Computed values

r²SCAN predicts that Ca2Pd4Sn3Sb (calcium palladium tin antimonide) (P-4m2) has a perceptual lightness L* of 83, a CIELAB a* of -2, a b* coordinate in CIELAB colour space of 23 and a CIE 1976 a,b chroma of 24.
r²SCAN gives TiPd15Sn4 (P4/mmm) a Ti 3d contribution to N(EF) in states per eV per Ti atom of 0.52, a Pd 4d contribution to N(EF) in states per eV per Pd atom of 0.10, a Sn 5s contribution to N(EF) in states per eV per Sn atom of 0.040 and a Sn 5p contribution to N(EF) in states per eV per Sn atom of 0.23.
r²SCAN gives intermetallic Ag3Zn (P4/mmm) an Ag 4d electron count per atom (filled states) of 9.9, a barycentre of the filled part of the Ag 4d band referenced to the Fermi energy of -5.00 eV, a Zn 3d electron count per atom (filled states) of 10 and a barycentre of the filled part of the Zn 3d band referenced to the Fermi energy of -7.82 eV.
r²SCAN gives RbBiBe2F8 (rubidium bismuth beryllium fluoride) (R32) an electron effective mass m* of 3.90 m_e.
r²SCAN gives intermetallic SrPt2Au3 (P6/mmm) an interband imaginary permittivity ε″ at 3 eV of 9.7 and an interband imaginary permittivity ε″ at 5 eV of 4.4.
r²SCAN gives Fe3Al2Si (iron aluminum silicide) (P6_3/mmc) a Fe 3d contribution to N(EF) in states per eV per Fe atom of 0.56, an Al 3p contribution to N(EF) in states per eV per Al atom of 0.11 and a Si 3p contribution to N(EF) in states per eV per Si atom of 0.15.
r²SCAN+rVV10 shifted to the HSE06 gap gives Rb4CeDy3S8 (R-3m) (remark: 4f levels left out) a direct absorption onset at α = 1 μm⁻¹ of 5.24 eV, a calculated onset–gap separation (E_onset − E_gap) of 2.42 eV, a direct absorption onset at α = 10 μm⁻¹ of 5.44 eV, an absorption coefficient at 589 nm from direct transitions of 0.00 per μm and a photovoltaic efficiency limit of a 0.5 μm film from direct optical transitions of 2.7 %.
r²SCAN gives PbPa2O7 (lead protactinium oxide) (R-3m) an in-plane (ab) electron effective mass of 0.94 m_e.
r²SCAN+rVV10 predicts that KYbPS4 (Pnma) has an E_f of -1.31 eV atom⁻¹.
r²SCAN gives intermetallic NbNiRh (Amm2) a nearest-neighbour Nb–Ni distance of 2.58 Å and a nearest-neighbour Nb–Rh distance of 2.60 Å.
r²SCAN shifted to the HSE06 gap predicts that β-tungsten trioxide (Pbcn) has a direct absorption onset at α = 1 μm⁻¹ of 3.58 eV, a calculated onset–gap separation (E_onset − E_gap) of 0.68 eV, a direct absorption onset at α = 10 μm⁻¹ of 3.84 eV, an absorption coefficient at 589 nm from direct transitions of 0.00 per μm and a photovoltaic efficiency limit of a 0.5 μm film from direct optical transitions of 1.9 %.
r²SCAN predicts that the 121Sb Mössbauer spectrum of Ag6AlSb (P4/mmm) has a Sb Mössbauer shift δ (w.r.t. InSb) of -1.29 mm/s, a Sb Mössbauer quadrupole coupling constant e²qQ of -1.79 mm/s, an EFG tensor eigenvalue Vzz for Sb of 4.08 ×10²¹ V/m² and a η of the EFG at Sb of 0.00.